Simulation summary

r2SCAN+rVV10 predicts that molybdenum on the niobium site in NbOBrI2 (C2/m) (site fraction 1/6) has a lattice constant a of 14.06 Å, a b of 3.830 Å, a lattice parameter c of 12.14 Å, an avg. dopant–NN distance (2 neighbors) of 1.879 Å and a change in average atomic volume of -0.510 %.
DFT (r2SCAN) predicts that Ca4PdAu2Ag (R-3m) has a lattice constant a of 5.096 Å, a lattice parameter c of 24.88 Å, a density of 6.843 g/cm3, an average nearest-neighbor distance of 3.069 Å and a shortest interatomic distance of 3.028 Å.
DFT (r2SCAN) gives LaNiGa (P6_3/mmc) a lattice constant a of 4.267 Å, a lattice parameter c of 8.108 Å, a density of 6.944 g/cm3, an average nearest-neighbor distance of 2.706 Å and a shortest interatomic distance of 2.464 Å.
r2SCAN+rVV10 gives ordered W0.5Mo0.5S0.5Te1.5 (P3m1) a lattice constant a of 3.442 Å and a lattice parameter c of 27.60 Å.
DFT (r2SCAN) gives Cu substituting for Al in V2AlC MAX phase (P63/mmc) (25% Cu) a lattice constant a of 2.882 Å, a lattice parameter c of 13.00 Å, an avg. dopant–NN distance (12 neighbors) of 2.762 Å and a change in average atomic volume of -1.163 %.
DFT (r2SCAN) gives germanium on the indium site (next to 2 As and 2 P) in In3Ga3PAs5 (Pm) (site fraction 1/6) a lattice constant a of 5.840 Å, a b of 4.133 Å, a lattice parameter c of 12.38 Å, an avg. dopant–NN distance (4 neighbors) of 2.492 Å and a change in average atomic volume of -0.548 %.
DFT (r2SCAN) predicts that cadmium on the silver site in Ca4Ag2ZnGa (R-3m) (site fraction 1/8) has a lattice constant a of 5.194 Å, a lattice parameter c of 25.56 Å, an avg. dopant–NN distance (8 neighbors) of 3.228 Å and a change in average atomic volume of 0.637 %.
DFT (r2SCAN) gives VPd4Cu3 (Pmma) a lattice constant a of 8.665 Å, a b of 5.563 Å and a lattice parameter c of 4.447 Å.